Simulation summary

TiAlN in I-4m2, V substituting for Ti, 1 in 10 by hybrid DFT (HSE06) (remark: doubtful: the cell isn't fully relaxed) => energy of substitution 0.33 eV